DFT results

Formula	Space group	Functional	Splitting of the top two valence bands [eV]
CaLa2TiO6	R-3	r2SCAN meta-GGA	0.18